Computed values

formula & system & theory & remark & result \\
\hline
α-cristobalite SiO$_2$(101) surface with a single-silanol density of 4.9 nm⁻² & reaction O-SiHCl2* + H2O + H2O → O-SiHCl(OH)* + HCl + H2O (co-reactant's ligand exchange; following O-H* + SiHCl3 → O-SiHCl2* + HCl; the grafted Si is bonded to one O of the surface), 1.63 nm² surface cell & RPBE//r2SCAN+rVV10 & not checked against measurements & E$_{coads}$ of both molecules before reaction, negative = bound -0.49 eV; ΔE$_{rxn}$ from the separated reactants to the separated products -0.12 eV; E(separated products, best site found) − E(separated reactants) -0.24 eV; reaction energy from separated reactants to adsorbed products, before desorption -0.53 eV; E(both gaseous products desorbed) − E(both adsorbed) 0.41 eV \\
H-covered Si(110) with one adatom bound to each topmost Si & etch step (*Si)(*SiH)2SiH + HF(g) + H2O(g) → (*Si)(*SiH)2SiF + H2(g) + H2O(g) (HF replacing H, with H2O as the proton's relay), 1.25 nm² surface cell & HSE06-D3(BJ)//r2SCAN+rVV10 with a CCSD(T) cluster correction & not checked against measurements & total adsorption energy of the two co-adsorbed reactants (negative for exothermic adsorption) -0.58 eV; ΔE (separated reactants → separated products) -0.91 eV; reaction energy from separated reactants to adsorbed products -1.17 eV; E(both gaseous products desorbed) − E(both adsorbed) 0.26 eV \\
β-Si$_3$N$_4$(0001) with NH$_2$ and NH coverages of 6.0 and 6.0 nm⁻² & etch step (*N)2(*NH)Si(OH) + HF(g) + H2O(g) → (*N)2(*NH)SiF + H2O(g) + H2O(g) (HF replacing OH, with H2O as the proton's relay), 1.50 nm² surface cell & rev-vdW-DF2//r2SCAN+rVV10 & not checked against measurements & total adsorption energy of the two co-adsorbed reactants (negative for exothermic adsorption) -1.27 eV; ΔE (separated reactants → separated products) -0.23 eV; reaction energy from separated reactants to adsorbed products -1.15 eV; E(both gaseous products desorbed) − E(both adsorbed) 0.93 eV \\